Crystal, Space group, Method, Result
(0001) AsGaIZn surface, P63/mmc, "HSE06, with the vacuum from r²SCAN+rVV10", "HSE06 ionisation potential (IP) 4.12 eV; EA (HSE06, most stable surface) 2.69 eV"
HfI6Rb2, P-3, rev-vdW-DF2, V/N 41.4 Å3/atom